Q: What does r2SCAN+rVV10 give for a Cl atom (bonded to 3 W of the surface; one of 3 alike) of reacted InCl3 (split into In (on W) and 3 × Cl (on W)) on bare (110)-oriented tungsten surface (adsorbed at a surface density of 0.88 × 10¹⁴ per cm²) (remark: other products may be lower)?
A: The smallest r(Cl–W) to a substrate atom is 2.47 Å, the longest adsorbate–surface Cl–W bond is 2.64 Å and the height above the topmost non-hydrogen atom of the adsorbate-free surface is 1.9 Å.